Simulation summary

[hybrid DFT (HSE06)] MgMnCoPt (space group P-42m, #111), +2% biaxial strain in the (100) plane: average DOS within approximately ±0.4 eV of the Fermi level = 0.383 states/eV per atom, maximum spin magnetic moment on a single atom = 4.276 μB
[DFT (r2SCAN)] NpB2Ge (space group R-3m, #166): average DOS within approximately ±0.4 eV of the Fermi level = 0.818 states/eV per atom, degree of spin polarisation around EF = 54.33 %, maximum spin magnetic moment on a single atom = 3.605 μB
[DFT-PBEsol] MgZr2ScRu2 (space group I4mm, #107): average DOS within approximately ±0.4 eV of the Fermi level = 0.667 states/eV per atom
[r2SCAN+rVV10] Pt2Al (space group Pmma, #51), +3% biaxial strain in the (001) plane: average DOS within approximately ±0.4 eV of the Fermi level = 0.267 states/eV per atom
[DFT (r2SCAN)] Fe2Pt2Ni7 (space group C2/m, #12): average DOS within approximately ±0.4 eV of the Fermi level = 0.897 states/eV per atom, degree of spin polarisation around EF = -65.00 %, maximum spin magnetic moment on a single atom = 3.027 μB
[vdW-DF-cx] LuCrB4 (space group Cmmm, #65), on the lattice of ScCrB4: average DOS within approximately ±0.4 eV of the Fermi level = 0.217 states/eV per atom
[DFT (r2SCAN)] Sr3RuFe2O9 (space group P-3m1, #164), +1% biaxial strain in the (11-20) plane, other dimensions held: average DOS within approximately ±0.4 eV of the Fermi level = 0.183 states/eV per atom, degree of spin polarisation around EF = 18.00 %, maximum spin magnetic moment on a single atom = 3.673 μB, strain energy = 2.002 meV per atom, half-trace of the in-plane stress tensor (compression negative) = 3.315 GPa
[optB88-vdW] As8Te3 (space group R-3m), -3% biaxial strain in the (0001) plane: average DOS within approximately ±0.4 eV of the Fermi level = 0.229 states/eV per atom